Simulation summary

[r²SCAN] Au₅Ca₈Pd (#82): bulk modulus K = 44 GPa
[r²SCAN+rVV10] Bi₂SnSr₂ (#71): elastic stiffness C11 = 65.2 GPa, elastic stiffness C12 = 36.8 GPa, elastic stiffness C13 = 18.6 GPa, elastic stiffness C22 = 76.6 GPa, elastic stiffness C23 = 13.5 GPa, elastic stiffness C33 = 78.3 GPa
[r²SCAN] Sc6Te3Se2S (C2/m): Bader partial charge averaged over Sc sites = 1.54 e, Bader partial charge averaged over Te sites = -1.33 e, Bader partial charge averaged over Se sites = -1.52 e, Bader partial charge averaged over S sites = -2.17 e
[r²SCAN] Ga₄Yb (#12): Re(ε) at 633 nm = 3.5, imaginary permittivity ε″ at 633 nm = 28
[r²SCAN] InNi₂Zn₃ (#191): minimum Zn–Zn interatomic distance = 2.45 Å, closest Ni–Zn contact distance = 2.49 Å, closest Ni–In contact distance = 2.83 Å
[r²SCAN] AuSc₃Si₃ (#62): density of states at the Fermi energy including spin-orbit interaction = 0.29 per eV per atom
[r²SCAN+rVV10] C₁₅H₁₇N₃O (#2): mean atomic volume = 8.4 Å³ per atom
[r²SCAN] Cu₂LaPt₃ (#191): ⟨ε2^inter⟩ (800–2500 nm) = 31
[r²SCAN] Ac₂InNi₂ (#65): density of states at the Fermi energy including spin-orbit interaction = 0.66 per eV per atom
[r²SCAN+rVV10] AuTe2Cl (Cmcm): 450 nm reflectance = 46 %, 550 nm reflectance = 50 %, 633 nm reflectance = 48 %, 650 nm reflectance = 47 %
[r²SCAN+rVV10] C₂₈H₄₀O₂ (#2): principal EFG component Vzz at the O site = -19.1 ×10²¹ V/m², asymmetry parameter η of the O EFG tensor = 0.27, size of the O NMR quadrupolar coupling CQ = 11.8 MHz, highest O NQR frequency = 3.50 MHz
[r²SCAN+U] CoP4O12 (C2/c): cobalt 3d occupation number per atom = 6.7, centroid of the occupied Co 3d PDOS (E_VBM = 0) = -4.56 eV, phosphorus 3p occupation number per atom = 1.1, centroid of the occupied P 3p PDOS (E_VBM = 0) = -5.75 eV, oxygen 2p occupation number per atom = 4.9, centroid of the occupied O 2p PDOS (E_VBM = 0) = -2.94 eV